First-principles data

formula	symmetry	method	remark	formation energy per atom [eV/atom]
CuNiCo6Al4	I4/mmm	optB86b-vdW	doubtful: it includes the strain energy of another functional's geometry	-0.31
Sr6AsPSb2	Pmm2	PBEsol	-	-1.07